r2SCAN+rVV10 predicts that a surface Al atom (bonded to 6 Al, and to Cl and Ta of the adsorbate; 0.4 Å above the adsorbate-free surface's top heavy atom) beside intact adsorbed TaCl5 on bare (111)-oriented aluminum surface (0.91 nm⁻² coverage) has a lower end of the Al–Al bond-length range of 2.79 angstrom, a maximum Al–Al bond length of 2.90 angstrom, a distance from surface Al to the bonded Cl atom of the adsorbate of 2.32 angstrom and a distance from surface Al to the bonded Ta atom of the adsorbate of 3.13 angstrom.